amorphous In-Ga-Zn oxide (In:Ga:Zn = 3:1:1), Zn atom (bonded to 5 O; 3.83 Å from the defect) at interstitial H (charge -1; as a hydroxyl; nearest metals In at 2.5 Å, Zn at 2.7 Å, In at 2.7 Å, In at 2.8 Å and In at 3.1 Å) by r²SCAN (remark: such values missed their lab check; a learned potential made the glass; it may ionize in a larger cell; metals trap two of the electrons, and in HSE06 such forms are almost never as stable as charge +1; includes a lasting rearrangement of the glass) → ⁶⁷Zn quadrupole coupling C_Q (eQV_zz/h) 28.3 MHz, asymmetry parameter of the nuclear quadrupole interaction 0.85
substrate-free Hf0.5Zr0.5O2 film 6 cation layers thick, cut parallel to the (010) plane of the monoclinic P21/c crystal, Hf and Zr in alternate planes, 1×2 cell, bare by r2SCAN+rVV10 (remark: not checked against measurements) → magnitude of the in-plane cation–anion polar displacement at the film center 0.050 Å, unsigned cation–anion polar displacement along the film normal at mid-thickness 0.006 Å
a-SiCN:H with 39 at.% H (modeled as Si36N22C28H54), reaction Si-N + H2O → Si-OH + H-N of one molecule with one Si-N bond, at one 1.72 Å bond picked as typical, with the attacked Si bonded to 3 N and 1 C, and the leaving N to 1 H and 2 Si at angles of 118° and 128° to the bond by r2SCAN on r2SCAN+rVV10 geometries (remark: not checked against measurements; the glass is a bond-switching model) → relative energy ΔE of the reactant complex (free gas + empty glass = 0) -0.13 eV
α-Al2O3 (R-3c, no. 167), N–C defect pair (N_O–C_O), charge +2, spin 1/2, about C1 symmetry, nucleus: Al with 5 O at 1.82 to 2.01 Å and 1 N at 2.25 Å, 3.17 Å from the atom with the most spin by r2SCAN on HSE06 geometries (remark: the isotropic part lacks core polarization) → a_iso(²⁷Al) 18.3 MHz, ²⁷Al anisotropic hyperfine constant b (A∥ = a + 2b) 2.56 MHz
HCl(ads) on TiSi(210) (Si-term., b < c < a) by rev-vdW-DF2 → minimum bond length from adsorbed-species chlorine to surface titanium 2.66 Å, chlorine–hydrogen bond length in the adsorbate 1.30 Å
a single Mo adatom at a close-packed step, with Ru in every second site of its edge, of Mo(110) by r2SCAN+rVV10 (remark: the slab's magnetism may be an artefact; the added element's arrangement is assumed) → distance to the nearest Mo atom at the step's foot 2.37 Å, net Bader charge at the bottom of the step -0.07 e, absolute Hirshfeld spin moment at the foot of the step 0.01 μB
RuCl4(g) + 2/3 B2H6(g) → Ru(s) + 4/3 BCl3(g) + 2 H2(g) by CCSD(T) with measured sublimation enthalpies → reaction enthalpy at 298 K -4.84 eV
InGaZnO4 (P2/m), W on In's site next to interstitial F, with its cations ordered, in its lowest form at each charge by r²SCAN (remark: not checked against measurements) → trap level Et − Ev (+/2+) 1.54 eV, rate of change with pressure of ET − EV for the (+2/+1) level -21 meV/GPa, linear pressure coefficient of E_CBM − ε(+2/+1) 41 meV/GPa
wet-etch step in which aqueous HF2⁻ and NH4⁺ together break the Ta-O bond of the Ta2O5 model TaO(OH)2-OTaO(OH)2, 3 further explicit waters, etchant at 1 mol/L, its parts already together, a path on which the metal first binds the new group by ωB97M-V/C-PCM//B3LYP-D4 (remark: this method missed its lab check; includes the metal's uptake of water; the metal may hold too few waters; forms with a further bridge, which can be much lower, were left out) → ΔG(separated reactants → Int3, 25 °C) with the bond unbroken and a new metal-bound group other than H₂O -170.1 kJ mol⁻¹, product-complex free energy at 25 °C, referenced to the free reactants -130.0 kJ mol⁻¹
gas-phase reaction SnH3(nPr) → SnH4 + propene by transition-state theory on ωB97M(2)//PBE0-D3(BJ) (remark: not checked against measurements) → lg(k∞/s⁻¹) at T = 200 °C -24.1, lg(k∞/s⁻¹) at T = 300 °C -17.5, lg(k∞/s⁻¹) at T = 400 °C -12.9
the aqueous half-reaction [PtCl(OH)3(H2O)2] + 2 H⁺ + 2 e⁻ ⇌ [PtCl(OH)(H2O)2] + 2 H2O by r2SCAN-D4/SMD//B3LYP-D4 with 12 explicit outer waters (remark: the method's mean absolute error on like measurements is 0.30 V) → standard electrode potential vs SHE 0.61 V
zinc-blende Ge0.5Si0.5, Si-site Cd (Cd_Si) by HSE (remark: may be too deep; a charge may not be stable) → trap level Et − Ev (-/0) 0.42 eV, trap depth Ec − Et (-/0) 0.67 eV, trap level Et − Ev (2-/-) 0.73 eV, trap depth Ec − Et (2-/-) 0.37 eV
Mo(110)/Cu(111) (bcc/fcc) contact with an interlayer of 15.5 O atoms per nm², listed from the bottom up, matched at 11:14 surface cells, strained by up to 1.7%, each crystal's close-packed rows turned from the last one's by 4° by r²SCAN (remark: this method missed its lab check; an idealized interface; the parted faces rebuild) → W_sep at the weakest cut 1.35 J/m^2
Zr2Ir (I4/mcm, no. 140), r2SCAN structure by HSE06 + Boltzmann transport with a constant mean free path (remark: the same calculation in r2SCAN missed its lab check; the lattice has imaginary phonons at 295 K in one or more functionals; the mean Hall coefficient's sign depends on the scattering that is assumed) → normal Hall coefficient at 295 K (low field along a, negative for n-type conduction) 0.401 ×10⁻¹⁰ m³/C, ordinary Hall resistivity per unit field ρH/B at 295 K for weak B along c (negative for electron-like conduction) -2.15 ×10⁻¹⁰ m³/C, directional mean of the ordinary Hall coefficient for ωcτ ≪ 1 at 295 K (RH < 0 for electrons) -0.448 ×10⁻¹⁰ m³/C
free-standing (110) film of 5 cation layers cut from zinc blende (F-43m) GaN, indexed on a 4.5 × 4.5 × 4.5 Å cell, bare by r2SCAN+rVV10 (remark: not checked against measurements) → average Bader charge on the cations of cation plane 1, counting inwards from the surface (mean of the two sides) 1.52 e, average Bader charge on the cations of cation plane 2, counting inwards from the surface (mean of the two sides) 1.60 e, average Bader charge on the cations of cation plane 3, counting inwards from the surface (mean of the two sides) 1.59 e
a free-standing (101) film of 10 cation layers cut from tetragonal (P42/nmc) HfO2, indexed on a 3.6 × 3.6 × 5.2 Å cell, bare by r2SCAN+rVV10 (remark: not checked against measurements) → average bond distance in metal layer 1 counting inward from the surface (mean of top and bottom) 2.154 Å, average bond distance in metal layer 2 counting inward from the surface (mean of top and bottom) 2.148 Å, average bond distance in metal layer 3 counting inward from the surface (mean of top and bottom) 2.147 Å, average bond distance in metal layer 4 counting inward from the surface (mean of top and bottom) 2.144 Å, average bond distance in metal layer 5 counting inward from the surface (mean of top and bottom) 2.143 Å
the gas-phase ion-pair formation e⁻ + GeH2(SiH3) → GeH2⁻ + SiH3⁺ + e⁻ by r2SCAN-D4//ωB97X-D3(BJ) (remark: not checked against measurements) → thermodynamic energy threshold E_thr at 0 K 9.23 eV
HBr-adsorbed rutile TiO2(110) (surface density 1.7 HBr nm⁻², no preadsorbed species), 1.15 nm² cell by r2SCAN+rVV10 (remark: sensitive to the slab's thickness) → mean net atomic charge (Bader) of added Br with 1 Ti neighbors -0.54 e, mean Br-Ti bond distance for added Br coordinated to 1 Ti 2.444 Å
amorphous WO3 surface bearing 4.1 OH groups per square nanometer, a model of the native oxide on W metal, reaction HfCp(NMe2)3 → Hf(C5H5)(NMe2)2* + NMe2* (HfCp(NMe2)3 = (cyclopentadienyl)tris(dimethylamido)hafnium), 1.46 nm² cell by r2SCAN+rVV10 (remark: one patch of a glass that a learned potential made) → qB(reacting W, TS) from Bader charge analysis 3.03 e, qB(reacting O, TS) from Bader charge analysis -1.12 e, qB(reacting Hf, TS) from Bader charge analysis 2.40 e, qB(reacting N, TS) from Bader charge analysis -1.24 e
Al7BN8 (Cm, no. 8), B-site Ru (Ru_B), an ordered alloy by DD-RSH-CAM → ZPL energy for hole capture by the -1 charge state 3.23 eV, reorganisation energy λ for hole capture by a centre of charge -1 0.79 eV, average vibrational quantum for hole capture by a center of charge -1 78 meV, S (Huang–Rhys, lower bound) for h⁺ capture at q = -1 10.2, classical NMP hole-capture barrier (initial charge state -1) 1.88 eV, photoluminescence peak energy for radiative recombination of a valence-band hole with the defect in charge state -1 2.44 eV
α-cristobalite SiO2(101) with 4.9 single silanols per nm², C atom (in C3H7O2Si; bonded to H and 2 O) of the adsorbed product of the step O-SiMe2(NMe2)* + HCOOH → O-SiMe2(O2CH)* + HNMe2 (earlier: SiMe2(NMe2)2 binds at O-H and loses NMe2 as HNMe2), coverage 0.61 per nm² by HSE06 ΔSCF on r2SCAN+rVV10 geometries (remark: not checked against measurements; the product may have lower forms; less sure, as electrons probably drifted into a level that the hole pulls down) → C 1s binding energy shift vs. gaseous HCOOH (reference C bonded to H and 2 O) -0.10 eV
Si2N2O (Cmc21, no. 36), C–C defect pair (C_N–C_N), charge +1, spin 1/2, about C1 symmetry, nucleus: Si with 1 O at 1.62 Å, 2 N at 1.71 to 1.72 Å and 1 C at 1.83 Å, 1.83 Å from the atom with the most spin by r2SCAN on HSE06 geometries (remark: this charge is never the stable one) → Voronoi spin population of the atom 0.006 electrons
bulk InAs (F-43m) in which 3.12% of the arsenic sites are occupied by germanium (impurity density 5.6×10²⁰ cm⁻³), periodic array of neutral dopants, at the undoped r2SCAN+rVV10 lattice, no spin-orbit coupling by r²SCAN (remark: the same calculation in HSE06 missed its lab check) → computed change in the gap between the host-like VBM and CBM on doping -0.031 eV
HNMe2 adsorbed on Si(100)-(2×1), with one OH and one H on each dimer, and every OH on the same side of the row, coverage 0.85 per nm², intact by r2SCAN+rVV10 (remark: not checked against measurements) → adsorption energy, defined as E(adsorbate/surface) − E(surface) − E(free adsorbate) -0.84 eV